Simulation summary

| crystal | symmetry | system | functional | remark | a_iso(²⁷Al) [MHz] | ²⁷Al anisotropic hyperfine constant b (A∥ = a + 2b) [MHz] |
|---|---|---|---|---|---|---|
| α-Al2O3 | R-3c | N_O-Cu_i, charge -1, spin 1/2, about C1 symmetry, nucleus: Al with 5 O at 1.79 to 2.08 Å and 1 Cu at 2.12 Å, with the most spin | HSE06 | this charge is never the stable one; the isotropic part lacks core polarization | 1121 | 30.3 |
| wurtzite AlN | P63mc | Pd on Al's site, charge +2, spin 1/2, about Cs symmetry, nucleus: Al with 4 N at 1.86 to 1.90 Å, 3.21 Å from the atom with the most spin, mean of 2 alike | PBEsol on HSE06 geometries | the isotropic part lacks core polarization | 1.65 | 1.73 |